DFT results

HSE06 ΔSCF on r2SCAN+rVV10 geometries gives a surface O atom (bonded to H and Si, and to Hf of the adsorbate; level with the adsorbate-free surface's top heavy atom) beside the adsorbed product of the step O-Hf(NEtMe)3* + H2 → O-HfH(NEtMe)2* + HNEtMe (earlier: Hf(NEtMe)4 binds at O-H and loses NEtMe as HNEtMe) on (101) surface of α-cristobalite SiO2 with a single-silanol density of 4.9 nm⁻² (adsorption density 0.61 nm⁻²) (remark: its lab check passed, but had no case like this; the product may have lower forms) a core-level O 1s binding energy (from the vacuum level of the adsorbate-free surface, calibrated to one measured line) of 538.96 eV and a core-level O 1s binding-energy shift (relative to the substrate's own line) of 1.00 eV.